Computed values

A C atom (bonded to 3 H and C; one of 4 alike) of intact adsorbed Si(OEt)4 on bare monoclinic-phase ZrO2 (-111) substrate (adsorbate coverage of 0.75 per nm²) was studied in PBEsol ΔSCF on r2SCAN+rVV10 geometries (remark: not checked against measurements), where its core-level C 1s binding-energy shift relative to C bonded to 3 H and C in gaseous Si(OEt)4 equals -0.23 eV.